a-HfO₂ with 6.7 OH per nm², modified by swapping OH for F at 3.3 per nm², recoil ejection of HfF2 from the surface, E_kick = 13.9 eV away from the surface along its normal, on HfF₂ as a whole incl. bridging ligands, single run, 4 Hf-O and 1 F-Hf anchoring bonds, Hf 1.91 Å below the topmost atom, 1.19 nm² cell, 0 K, fragment tracked as kicked atoms with attached ligands, dissociated ones removed by r2SCAN molecular dynamics (remark: may be off, as the trajectory didn't conserve energy well; a learned potential made the glass) → drag-back force on the escaping fragment at 263.28 fs -0.22 eV/Å